{"compound": "4H-SiC", "space_group": "P6_3mc", "system": "H(i)–C(Si) complex, 4H polytype, charge 0, spin 1/2, on the hexagonal site of Si, about Cs symmetry, nucleus: C with 3 C at 1.57 Å and 1 H at 1.65 Å, part of the defect and with the most spin", "method": "DD-PBE0 on HSE06 geometries", "isotropic HFCC for ¹³C [MHz]": 89.3, "dipolar ¹³C hyperfine coupling constant T (A∥ = a_iso + 2T) [MHz]": 59.1, "integrated spin magnetization in the atom's Voronoi volume [electrons]": 0.499}